DFT results

formula  system  functional  remark  shortest Ta-Ir distance [Å]  shortest Ta-Ta distance [Å]  Bader charge of the Ta solute [e]  expansion normal to the boundary, relative to the clean one [Å]
Ta at the Σ9 (114)[1-10] symmetric tilt grain boundary in fcc Ir  substituting for Ir, 3.19 solute atoms per nm²  r²SCAN  a lower structure may exist  2.67  2.72  1.50  0.04